Calculated properties

According to HSE, NbV₃O₁₀ in P1 has a mean atomic volume of 19 A^3/atom.

At the r²SCAN level, SrC₆ in R-3m shows a mean density of states in a window of roughly ±0.2 eV centred on E_F of 0.221 states/eV per atom.

According to SevenNet-l3i5 (machine-learned potential), Ta3Nb2Au in P4/mmm (remark: doubtful: it relaxed to a cell whose proportions differ from the given one's by over 8%) has an enthalpy of formation of -0.1 eV/atom.

According to HSE, Sr₂YFeO₆ in Fm-3m (remark: not the ground state) has an enthalpy of formation of -2.5 eV/atom.

According to GGA-PBEsol, Be₅STe₄ in Imm2 has a bulk modulus of 65 GPa.

According to mTASK, HfSSe in P3m1 (-1.6% biaxial strain in the (0001) plane) has a calculated minimum vertical band gap of 1.816 eV.

At the GGA-PBEsol level, K₂Ag₂ThS₄ in C2/m (+0.8% uniaxial strain along [100]) shows a mean atomic volume of 24 A^3/atom.

According to GGA-PBEsol, Cu₄ZrS₄ in I-42m (-0.8% biaxial strain in the (110) plane) has an E_strain of 1.145 meV/atom and a mean in-plane stress (negative in compression) of -1.307 GPa.